Calculated properties

compound  symmetry  theory  V/N [Å^3/atom]
Zr₃CoIr₂Ga₂Al  Amm2, orthorhombic  r2SCAN meta-GGA  17
C₁₅H₁₀BF₂NO  P-1, triclinic  r²SCAN+rVV10  9